Calculated properties

Compound, Functional, IP from the functional used for the slab [eV], χ (same functional as the slab calculation) [eV]
(110) zinc-blende lithium chloride surface, r²SCAN, 7.98, 1.27